DFT results

According to HSE06 ΔSCF on r²SCAN+rVV10 geometries, a C atom (bonded to 3 H and Si; one of 3 alike) of intact adsorbed trimethyl(pyrrolidino)silane on amorphous HfO2 with 6.7 OH per nm² (coverage 0.84 per nm²) (remark: not checked against measurements; one small patch, and a learned potential made the glass) has a core-level C 1s binding-energy shift (relative to C bonded to 3 H and Si in gaseous SiMe3(NC4H8)) of -0.48 eV. According to GGA-PBEsol, the band of the Mo-O stretch of O bonded to Mo and Ti (one mode per cell) at the reacting site before the step MoO2Cl* → MoO2* + Cl* (earlier: MoO2Cl2 dissociates at its bond to Cl) on anatase TiO2(101), bare (in-plane cell area of 1.2 nm²) (remark: such values missed their lab check in r2SCAN+rVV10) has a vibrational frequency in the harmonic approximation of 865 1/cm. According to r²SCAN, oxygen on the phosphorus site at the undissociated screw dislocation in cubic indium phosphide (InP) in F-43m, #216 (Burgers vector 1/2⟨110⟩, line along ⟨110⟩, core structure: glide set, reconstructed with a double period, one defect per 16.7 Å of line) (remark: this method missed its lab check in Si) has a binding energy to the dislocation in charge state +1 (positive = attractive) of 1.25 eV and a binding energy to the dislocation in charge state 0 (positive = attractive) of 1.21 eV. At the PBEsol ΔSCF on r²SCAN+rVV10 geometries level, a surface F atom (bonded to Al; 0.1 Å below the adsorbate-free surface's top heavy atom; one of 4 alike) beside intact adsorbed H2S on AlN(0001) with 3/4 ML of F (1 ML = one per top-layer Al atom) (at a coverage of 1.00/nm²) (remark: its lab check passed, but had no case like this; the slab has an unscreened polarization field; the slab's own field lowers the top's lines by roughly 0.55 eV against the substrate's; a bond of the surface opens) shows a F 1s binding energy (referenced to the vacuum level of the adsorbate-free surface, calibrated to one measured line) of 690.57 eV. At the r²SCAN+rVV10 level, Ni/1T-ZrS2 monolayer (single adatom) shows an adatom–S bond length (shortest) at the lowest-barrier diffusion transition state of 2.08 Å, a height above the topmost atom of the clean surface at the saddle point of the lowest-barrier hop of 0.58 Å, a QTAIM (Bader) charge at the saddle point of the lowest-barrier hop of 0.26 e and an absolute Hirshfeld spin moment of the adatom at the saddle point of the easiest hop of 0.00 Bohr magnetons. At the DD-PBE0 on HSE06 geometries level, a Mg–As defect pair (Mg_Si–As_Si) in 4H-SiC (4H polytype, charge 0, spin 1/2, on the quasi-cubic site of Si and the quasi-cubic site of Si, about C1 symmetry, nucleus: As with 4 C at 1.86 to 1.93 Å, part of the defect, 5.01 Å from the atom with the most spin) shows an arsenic-75 quadrupolar coupling constant C_Q of -39.7 MHz and a ∫(ρ↑ − ρ↓) dV over the atom's Voronoi cell of 0.002 electrons. According to r²SCAN, a dangling bond on a Ga atom bonded to three N, with F added, near the interface of HfO2 on GaN(0001) (depth 0.7 Å in the GaN, Ga-polar (0001) face against HfO2, interface 1) (remark: one site in one model; the site was built around H, so may be tight; a lower structure may be missing; the passivant also bonds to other atoms; not checked against measurements) has an E_b(F) at constant q = 0 (vs. free F atom, E_b > 0 means bound) of 5.95 eV, a fluorine binding energy referenced to the free atom (Fermi energy at the GaN valence-band maximum, positive if favourable) of 3.76 eV, an energy gain on capture of a neutral F atom from vacuum (Fermi level at the centre of the GaN gap, positive if exothermic) of 4.95 eV and a binding energy relative to an isolated F atom with the Fermi level at the conduction band minimum of GaN (positive = bound) of 5.95 eV. At the HSE06 level, a H–Fe defect pair (H_i–Fe_Ga) in β-Ga2O3 (charge 0, spin 2, on the Ga site with 6 O at a mean 2.00 Å, about C1 symmetry, nucleus: O with 2 Ga at 1.81 to 1.82 Å and 1 Fe at 1.99 Å, 1.99 Å from the atom with the most spin) shows a net p-electron spin within the atom's projector augmented-wave sphere of 0.032 electrons.